According to RPBE//r²SCAN+rVV10, the etch step (*Si)Si(OH)3 + HF(g) → *SiH + SiF(OH)3(g) (HF breaking the last Si-Si back bond; once the site has reacted with 2 H2O) on Si(111) covered by 1 ML H (one per top Si atom) (cell area 1.15 nm²) (remark: r2SCAN+rVV10 missed its lab check on barriers) has an activation barrier (from the adsorbed state) of 1.77 eV, a transition-state energy (relative to the separated reactants) of 1.49 eV and a reverse barrier (from the adsorbed products) of 3.50 eV.

According to HSE06-D3(BJ)//r²SCAN+rVV10 with a ωB97M-V cluster correction, the etch step (*O)3Si(OH) + H2O(g) → (*O)2Si(OH)2 + *OH (H2O breaking the Si-O back bond) on amorphous SiO2 with 1.4 free OH per nm² (at the Si that starts bonded to O at 1.62, O at 1.64, O at 1.64 and O at 1.66 Å, whose 1.66 Å bond breaks, 1.45 nm² cell) (remark: r2SCAN+rVV10 missed its lab check on barriers; a higher saddle may lie on the way; one patch of a glass that a learned potential made; one site of one small amorphous model; other bonds change too; the surface is metastable, as it has a lower form) has an activation barrier (from the adsorbed state) of 1.10 eV, a transition-state energy (relative to the separated reactants) of 0.04 eV, a reverse barrier of 1.95 eV and an overall barrier (largest rise from any state to a later one) of 1.13 eV.